Computed values

Q: What does PBEsol give for Cs₂PbBr₄ in C2/m, No. 12 (-1% biaxial strain in the (010) plane) (remark: without LO-TO splitting)?
A: The highest-frequency Γ mode without LO–TO splitting is 127 cm⁻¹.

Q: What does PBE0+SOC give for Pb₆CdSe₇ in I4/mmm, No. 139?
A: The calculated E_g is 1.03 eV.

Q: What does HSE06 give for Mg₃Hf₅ZrN₃ in Cm, No. 8 (remark: doubtful)?
A: The ΔH_mix relative to MgZr₂N (C2/m) and MgHf₂N (C2/m) is -1.459 meV atom⁻¹.

Q: What does PBEsol give for InSiCN in P3m1, No. 156?
A: The bulk modulus B_0 is 173 GPa.